Calculated properties

SnZrSi2O7 (#5); SevenNet-0 (machine-learned potential); atomic volume: 13.2 Å^3/atom
InGa2P3 (#25); DFT-r2SCAN; density: 4.370 g/cc; ⟨dNN⟩: 2.395 Å; cell length a: 3.953 Å; b-axis length: 11.89 Å; cell length c: 5.613 Å; average distance from the P site to its 4 nearest neighbors: 2.428 Å
Nb2Au3 (#71); r²SCAN+SOC; theoretical bandgap energy: 0.00 eV
La3AuCu2 (#123); DFT-PBEsol; (ρλ)_c: 11.75 10⁻¹⁶ Ω m²; isotropic Poisson ratio (VRH): 0.362; isotropic aggregate VP: 3.241 km s⁻¹; aggregate shear-wave velocity VS: 1.509 km s⁻¹; θD from the mean sound velocity: 175.3 K
Cs2K2Mg4Bi3Sb (#107); DFT-r2SCAN; atomic volume: 36.5 Å^3/atom
CaV2O6 (#12); DFT-PBEsol; theoretical bandgap energy: 2.80 eV
WC-type HfS; r²SCAN+rVV10; atomic volume: 17.0 Å^3/atom
6H-SiC (P63mc), +0.5% biaxial strain in the (10-10) plane; DFT-r2SCAN; lowest optical phonon frequency at Γ (imaginary shown as negative): 146.3 cm^-1; mean electronic dielectric constant ε∞: 6.631; static refractive index n(0) averaged over directions: 2.575; vs expt.: unstrained SiC (6H, P63mc): electronic permittivity 6.52, refractive index 2.7
CdTl2SiSe4 (I-42m); DFT-PBEsol (remark: doubtful); total (electronic + ionic) dielectric constant: 25.2
Ta2MoN3 (R32), +2% uniaxial strain along [0001]; DFT-PBEsol; lowest optical phonon frequency at Γ (imaginary shown as negative): 198.0 cm^-1
AlIn3P3Sb (#6); PET-OMat-S (machine-learned potential); isotropic aggregate VP: 4.571 km s⁻¹; aggregate shear-wave velocity VS: 2.542 km s⁻¹; θD from the mean sound velocity: 280.8 K
VTiRh6 (P4/mmm); DFT-r2SCAN; formation energy per atom: -0.55 eV atom⁻¹
Zr2VB4 (#71), +2.4% (001) biaxial strain; DFT-r2SCAN; electronic density of states near the Fermi level (within about 0.2 eV): 0.481 states/eV per atom; strain energy: 15.22 meV/atom; average in-plane stress (σxx + σyy)/2 (tensile > 0): 8.891 GPa
ordered PdGe0.2Si0.8 (#123); DFT (LDA) (remark: doubtful); electronic density of states near the Fermi level (within about 0.2 eV): 0.367 states/eV per atom
Ba3Al2WO9 (#164); DFT-r2SCAN; atomic volume: 12.4 Å^3/atom
Ba2TlInSb2 (#8); DFT-PBEsol; average distance d_avg from Tl to the 3 nearest atoms: 3.080 Å; average distance d_avg from In to the 3 nearest atoms: 3.011 Å